Relaxed structures from a DFT study of Si2H6 adsorbed on Si-terminated tetragonal MoSi2(112) precovered with 3.6 (Cp) per nm²

They can include metastable forms and reference structures, such as a clean host or a free molecule. Learned potentials proposed many of the starting structures, and made any amorphous part.

A slab (C30H30Mo32Si80), relaxed in rev-vdW-DF2 with the first 64 atoms held:
172
Lattice="12.8556 0 0 -0.0108 12.8556 0 0 0 30" pbc="T T F"
Si 0.033 0.033 6
Si 6.461 0.033 6
Si 3.244 3.247 6
Si 9.672 3.247 6
Si 0.028 6.461 6
Si 6.456 6.461 6
Si 3.239 9.675 6
Si 9.667 9.675 6
Si 4.03 0.817 6.673
Si 10.458 0.817 6.673
Si 0.814 4.031 6.673
Si 7.242 4.031 6.673
Si 4.025 7.245 6.673
Si 10.453 7.245 6.673
Si 0.808 10.459 6.673
Si 7.236 10.459 6.673
Mo 1.63 1.631 7.321
Mo 8.058 1.631 7.321
Mo 4.841 4.845 7.321
Mo 11.269 4.845 7.321
Mo 1.624 8.059 7.321
Mo 8.052 8.059 7.321
Mo 4.836 11.273 7.321
Mo 11.263 11.273 7.321
Si 5.657 2.445 7.968
Si 12.085 2.445 7.968
Si 2.44 5.659 7.968
Si 8.868 5.659 7.968
Si 5.652 8.873 7.968
Si 12.079 8.873 7.968
Si 2.435 12.087 7.968
Si 8.863 12.087 7.968
Si 0.015 0.015 8.641
Si 6.443 0.015 8.641
Si 3.226 3.229 8.641
Si 9.654 3.229 8.641
Si 0.01 6.443 8.641
Si 6.438 6.443 8.641
Si 3.221 9.657 8.641
Si 9.649 9.657 8.641
Mo 4.042 0.829 9.289
Mo 10.47 0.829 9.289
Mo 0.826 4.043 9.289
Mo 7.253 4.043 9.289
Mo 4.037 7.257 9.289
Mo 10.465 7.257 9.289
Mo 0.82 10.471 9.289
Mo 7.248 10.471 9.289
Si 1.642 1.643 9.937
Si 8.069 1.643 9.937
Si 4.853 4.857 9.937
Si 11.281 4.857 9.937
Si 1.636 8.071 9.937
Si 8.064 8.071 9.937
Si 4.847 11.285 9.937
Si 11.275 11.285 9.937
Si 5.639 2.427 10.609
Si 12.066 2.427 10.609
Si 2.422 5.641 10.609
Si 8.85 5.641 10.609
Si 5.633 8.855 10.609
Si 12.061 8.855 10.609
Si 2.417 12.069 10.609
Si 8.845 12.069 10.609
Mo 0.015 0.024 11.243
Mo 3.227 3.227 11.246
Mo 0.009 6.451 11.242
Mo 3.221 9.655 11.244
Mo 6.441 0.015 11.262
Mo 9.661 3.228 11.268
Mo 6.435 6.442 11.261
Mo 9.655 9.655 11.268
Si 0.803 4.025 11.836
Si 0.798 10.453 11.836
Si 4.028 0.812 11.861
Si 10.456 0.813 11.865
Si 7.235 4.033 11.871
Si 4.023 7.239 11.86
Si 10.451 7.241 11.865
Si 7.23 10.46 11.871
Si 1.647 1.619 12.737
Si 8.053 1.631 12.748
Si 1.641 8.047 12.735
Si 4.845 4.846 12.766
Si 11.266 4.86 12.76
Si 8.048 8.059 12.751
Si 4.84 11.274 12.764
Si 11.26 11.288 12.76
Mo 5.632 2.418 13.134
Mo 2.403 5.617 13.132
Mo 8.84 5.641 13.144
Mo 5.626 8.847 13.133
Mo 2.397 12.044 13.132
Mo 8.834 12.069 13.144
Mo 12.053 2.41 13.17
Mo 12.048 8.837 13.17
Si 0.028 0.041 13.848
Si 3.279 3.22 13.833
Si 0.025 6.466 13.847
Si 3.269 9.651 13.829
Si 6.463 0.039 13.861
Si 9.659 3.248 13.864
Si 6.455 6.469 13.861
Si 9.655 9.675 13.864
Si 0.822 3.974 14.282
Si 0.805 10.411 14.281
Si 4.005 0.746 14.457
Si 10.425 0.765 14.479
Si 7.221 3.984 14.469
Si 3.982 7.196 14.455
Si 10.43 7.184 14.479
Si 7.216 10.41 14.469
H 2.478 1.068 16.243
H 2.43 7.431 16.23
C 3.526 0.731 16.358
C 10.69 0.719 16.441
C 7.039 4.043 16.408
H 11.288 4.944 16.444
C 10.701 7.14 16.442
C 3.501 7.182 16.354
C 7.032 10.46 16.407
H 11.274 11.38 16.444
H 5.945 4.18 16.481
H 5.936 10.573 16.483
H 3.154 11.339 16.527
H 3.325 4.917 16.577
C 11.584 5.971 16.646
C 11.567 12.409 16.645
H 7.174 1.8 16.741
H 7.205 8.218 16.725
H 9.661 0.641 16.814
H 9.673 7.067 16.819
C 11.495 1.873 16.88
H 11.13 2.897 16.889
H 7.655 6.17 16.901
C 11.511 8.291 16.88
H 11.152 9.317 16.889
C 3.648 12.221 16.935
H 7.612 12.594 16.912
C 7.556 2.784 17.002
C 3.747 5.846 16.961
C 7.573 9.206 16.99
C 12.795 0.001 17.096
H 4.458 2.658 17.128
C 7.812 5.109 17.083
C 12.802 6.413 17.097
H 4.273 9.198 17.071
C 7.788 11.534 17.086
C 12.74 1.439 17.242
C 4.344 1.583 17.249
C 12.754 7.851 17.244
C 4.248 8.12 17.221
H 0.815 5.79 17.313
H 0.799 12.238 17.311
H 0.708 2.066 17.585
H 0.725 8.475 17.588
C 8.534 3.093 17.9
C 8.694 4.536 17.95
C 8.548 9.527 17.888
C 8.682 10.972 17.947
C 4.576 6.001 18.032
C 4.481 12.282 18.012
C 4.921 0.8 18.204
C 4.889 7.41 18.192
H 9.112 2.385 18.492
H 9.14 8.825 18.474
H 9.412 5.061 18.58
H 4.793 11.442 18.633
H 9.394 11.504 18.578
H 4.961 5.205 18.669
H 5.605 1.137 18.982
H 5.546 7.82 18.958
